Calculated properties

PBE gives the holmium chromium boride Ho$_{5}$Cr$_{2}$B$_{6}$ (space group R$\bar{3}$m) a lattice parameter a of 5.430 angstrom and a c of 23.20 angstrom.